DFT results

crystal, case, functional, remark, "IR intensity increase ΔI per cell, as one line of the same peak height [km/mol]"
amorphous SiO2 with 4.1 OH per nm², "gain peak (mostly the wag of CH2 bonded to C and N) in the infrared difference spectrum (after less before, reacting groups only, field normal to the surface, 20 cm-1 line width) of the step O-H* + (O)2Hf(NEtMe)2* → (O)3Hf(NEtMe)* + HNEtMe (earlier: Hf(NEtMe)4 binds at O-H and loses NEtMe as HNEtMe, then the grafted group loses NEtMe as HNEtMe to another O-H), 1.5 nm² cell", r2SCAN+rVV10, "not checked against measurements; one small patch, and a learned potential made the glass; the product may have lower forms", 11
"Mo(110)-(2×1)-O surface, 0.5 ML O in threefold hollows", "gain peak (mostly the antisymmetric C-H stretch of CH3 bonded to Si) in the infrared difference spectrum (after less before, reacting groups only, field normal to the surface, 20 cm-1 line width) of the step SiMe3(NMe2) → SiMe3* + NMe2*, 1.1 nm² surface cell", r2SCAN+rVV10, not checked against measurements; the product may have lower forms, 13
Ru(0001) with a (2×2) O adlayer at quarter-monolayer coverage in hcp hollows, "gain peak (mostly the symmetric C-H stretch of CH2 bonded to C and Zn) in the infrared difference spectrum (after less before, reacting groups only, field normal to the surface, 20 cm-1 line width) of the step ZnEt2 → ZnEt* + Et*, 1.0 nm² surface cell", r2SCAN+rVV10, not checked against measurements; the product may have lower forms, 8.7